{"compound": "Ta2CoIrGe2", "space_group": "Cmm2", "method": "LDA", "remark": "doubtful: the average over energy may be far from the value at the Fermi level itself, and can even change the other way", "density of states within about 0.4 eV of the Fermi level [states/eV per atom]": 0.511}
{"compound": "PtFe2 (001) surface", "space_group": "I4_1/amd, #141", "system": "film thickness 5.6 Å", "method": "EV93", "density of states within about 0.2 eV of the Fermi level [states/eV per atom]": 0.935, "spin polarisation near the Fermi level [%]": -70.95, "largest spin moment on one atom [μB]": 3.051}
{"compound": "Ni3Pt4Fe (100) surface", "space_group": "I4/mmm, #139", "system": "film thickness 9.5 Å", "method": "r2SCAN", "density of states within about 0.2 eV of the Fermi level [states/eV per atom]": 0.885, "spin polarisation near the Fermi level [%]": -59.58, "largest spin moment on one atom [μB]": 3.540}
{"compound": "InGeBr3 (10-10) surface", "space_group": "R-3, #148", "system": "film thickness 8.4 Å", "method": "optB88-vdW", "ionization energy [eV]": 5.8}
{"compound": "Pt5IrLa8", "space_group": "I-4, #82", "method": "r2SCAN", "lattice constant a [Å]": 9.093, "lattice constant c [Å]": 9.204}
{"compound": "AuGaTe2", "space_group": "Ibam", "system": "sheet, 1 layer", "method": "SCAN", "electron effective mass [electron masses]": 0.21}
{"compound": "Al3InAg12", "space_group": "P4/mmm, #123", "system": "neutral Al self-interstitial, 32-atom supercell, referenced to the pure elements", "method": "HSE06", "remark": "doubtful: it includes the strain energy of another functional's geometry", "formation energy [eV]": 2.7}
{"compound": "PdCa3Ba", "space_group": "I4mm, #107", "method": "PET-OMat-S (machine-learned potential)", "remark": "without LO-TO splitting", "highest zone-center phonon [cm⁻¹]": 183}
{"compound": "BiCuSF2 (110) surface", "space_group": "Cmcm, #63", "system": "film thickness 11.0 Å", "method": "AM05", "computed smallest direct gap [eV]": 2.347}
{"compound": "GaRuMg2", "space_group": "P6_3/mmc, #194", "system": "Ag substituting for Ru, 1 out of 8", "method": "PBEsol", "remark": "doubtful", "substitution energy [eV]": 0.0}
{"compound": "SbSeCl", "space_group": "R-3m, #166", "system": "atomically thin sheet, number of layers: 5", "method": "HSE12+SOC", "remark": "doubtful", "ionization energy [eV]": 6.9}
{"compound": "LaZnAl", "space_group": "C2/m", "system": "(110) surface, 11.8 Å film", "method": "BLYP", "work function [eV]": 2.4}
{"compound": "BiY2O2", "space_group": "I4/mmm, #139", "system": "Cd substituting for Y, 25% Cd doping", "method": "HSEsol", "density of states within about 0.4 eV of the Fermi level [states/eV per atom]": 0.165}
{"compound": "Mo2Cr4VTa", "space_group": "P-4m2, #115", "method": "r2SCAN", "lattice constant a [Å]": 4.238, "lattice constant c [Å]": 5.999, "density [g/cm³]": 9.737, "mean distance to the nearest neighbour [Å]": 2.581, "mean distance from Cr to its 8 nearest neighbours [Å]": 2.596}
{"compound": "wolframite-type MoMgO4", "system": "In substituting for Mg, 1 out of 4", "method": "PBEsol", "remark": "doubtful: the moment doesn't fit the electron count, so bands are partly filled on this k-mesh", "net spin moment of the cell [μB]": 0.621, "largest spin moment on one atom [μB]": 0.223}
{"compound": "Ti5Se4", "space_group": "I4/m", "system": "Y substituting for Ti (12-fold site), 1 in 15", "method": "LDA", "density of states within about 0.4 eV of the Fermi level [states/eV per atom]": 0.853}